Computed values

Nb_Ti in TiSi2(111) (C54 phase, Si-terminated, site depth 1.8 Å), indexed with a < b < c | rev-vdW-DF2 (remark: this method missed its lab check on pure metals; the clean surface is partly reconstructed) | Nb_Ti defect formation energy with chemical potentials from solid Nb and solid Ti 0.18 eV
single Mg-for-Al substitution 4.4 Å under the mixed Al–Ir termination of IrAl(110) | RPBE on rescaled rev-vdW-DF2 geometries (remark: the same calculation in rev-vdW-DF2 missed its lab check on pure metals) | Mg_Al defect formation energy with chemical potentials from solid Mg and solid Al 0.81 eV
Si-terminated NbSi2(10-12) with one Nb atom 4.1 Å below the surface replaced by S, relaxed S position: off-site | rev-vdW-DF2 (remark: this method missed its lab check on pure metals) | incorporation energy of S in place of Nb (vs. gaseous H2S less H2 for S, crystalline Nb for the removed atom) 3.76 eV
Pt_Ru in RuAl(110) (Al/Ru-terminated, site depth 4.2 Å) | RPBE on rescaled rev-vdW-DF2 geometries (remark: the same calculation in rev-vdW-DF2 missed its lab check on pure metals) | Pt_Ru defect formation energy with chemical potentials from solid Pt and solid Ru -1.28 eV
zinc replacing one host atom in the outermost plane of the molybdenum (111) surface | RPBE on rescaled rev-vdW-DF2 geometries (remark: the same calculation in rev-vdW-DF2 missed its lab check on pure metals) | Zn_Mo defect formation energy with chemical potentials from solid Zn and solid Mo -0.75 eV | segregation energy E_seg with respect to the same type of site at a depth of 5.2 Å (negative if this site is favoured) -1.71 eV
single hafnium atom substituted into the aluminum lattice 2.4 Å beneath the (111) face | r²SCAN+rVV10 on rescaled rev-vdW-DF2 geometries (remark: the same calculation in rev-vdW-DF2 missed its lab check on pure metals) | Hf_Al defect formation energy with chemical potentials from solid Hf and solid Al -0.93 eV | segregation energy E_seg with respect to the same type of site at a depth of 4.7 Å (negative if this site is favoured) 0.22 eV
As in place of one Si atom 0.6 Å below the Co/Si-terminated CoSi(100) surface | rev-vdW-DF2 (remark: this method missed its lab check on pure metals; the clean slab may be magnetic) | substitution energy of As for Si (As referenced to gas-phase AsH3 minus 3/2 H2, Si to solid Si) -0.27 eV
Si-terminated IrSi(011) with one Ir atom 0.8 Å below the surface replaced by In, indexed with b < a < c, In off-site after relaxation | BEEF-vdW on rescaled rev-vdW-DF2 geometries (remark: the same calculation in rev-vdW-DF2 missed its lab check on pure metals) | substitution energy of In for Ir (In referenced to gas-phase InH3 minus 3/2 H2, Ir to solid Ir) -1.42 eV